First-principles data

According to PW91, Co6ZrGe3Si3 (P-6m2, hexagonal) ((0001)-plane biaxial strain: +2%) (remark: doubtful: the average over energy may be far from the value at the Fermi level itself, and can even change the other way) has a density of states within about 0.4 eV of the Fermi level of 0.676 states/eV per atom.